DFT results

## gas-phase reaction SiH3(OAc) → SiH3 + OAc
a collision-limit estimate on ωB97M-V//PBE0-D3(BJ) results
remark: not checked against measurements
log10 of an upper bound on the high-pressure rate constant in s⁻¹ (200 °C): -34.6
log10 of an upper bound on the high-pressure rate constant in s⁻¹ (300 °C): -25.3
log10 of an upper bound on the high-pressure rate constant in s⁻¹ (400 °C): -18.8

## gas-phase reaction Ir(EtCp)(C2H4)2 → Ir(C2H4)2 + EtCp
a collision-limit estimate on CCSD(T)//PBE0-D3(BJ) results
remark: not checked against measurements
log10 of an upper bound on the high-pressure rate constant in s⁻¹ (200 °C): -20.8
log10 of an upper bound on the high-pressure rate constant in s⁻¹ (300 °C): -13.6
log10 of an upper bound on the high-pressure rate constant in s⁻¹ (400 °C): -8.5

## gas-phase reaction TeCl(SMe) → TeCl + SMe
a collision-limit estimate on ωB97M-V//PBE0-D3(BJ) results
remark: not checked against measurements; spin-orbit coupling is treated only roughly
log10 of an upper bound on the high-pressure rate constant in s⁻¹ (200 °C): -5.9
log10 of an upper bound on the high-pressure rate constant in s⁻¹ (300 °C): -1.8
log10 of an upper bound on the high-pressure rate constant in s⁻¹ (400 °C): 1.0

## gas-phase reaction HfEt → Hf + Et
a collision-limit estimate on ωB97M-V//PBE0-D3(BJ) results
remark: not checked against measurements; spin-orbit coupling is treated only roughly
log10 of an upper bound on the high-pressure rate constant in s⁻¹ (200 °C): -8.4
log10 of an upper bound on the high-pressure rate constant in s⁻¹ (300 °C): -4.1
log10 of an upper bound on the high-pressure rate constant in s⁻¹ (400 °C): -1.1